First-principles data

indium antimonide, +3% equibiaxial strain in (111) | DFT (r2SCAN) | E_strain 16.74 meV/atom | half-trace of the in-plane stress tensor (compression negative) 2.468 GPa